Formula & Symmetry & Case & Method & Remark & Net spin moment of the cell [μB] & Largest spin moment on one atom [μB] \\
\hline
ZrSn2S2Se4 & P3m1 & bismuth incorporated on the tin sublattice (next to 3 S and 3 Se), 1/8 substitution & HLE16 & doubtful: the moment doesn't fit the electron count, so bands are partly filled on this k-mesh & 0.558 & 0.062 \\
Mg2PN3 & Cmc21 & Se substituting for N (next to 2 P), 1 in 18 & WC & - & 1 & 0.225 \\
AcFePb2O6 & R3 & bismuth incorporated on the lead sublattice (site 2 of 2), 1/6 substitution & LAK & - & 14 & 4.110 \\
tetragonal lead titanate & P4mm & antimony incorporated on the titanium sublattice, 1/8 substitution & GGA-PBEsol & doubtful & 0.110 & 0.023 \\
Sr2CaO3 & P-3m1 & Rb substituting for Sr, 1 in 8 & MS-PBEl & - & 0.999 & 0.117 \\
ScAlNb2O8 & Cm & neutral niobium vacancy defect (5-fold site), supercell of 36 atoms & r²SCAN+D3(BJ) & - & 5 & 1.413 \\
half-Heusler TaCoSn & F-43m & molybdenum incorporated on the tantalum sublattice, 1/8 substitution & r²SCAN & doubtful: the moment doesn't fit the electron count, so bands are partly filled on this k-mesh & 0.630 & 0.113 \\
RbNbAsO5Cl & P4/nmm & Zr substituting for Nb, 1 in 4 & HLE17 & - & 1.01 & 0.407 \\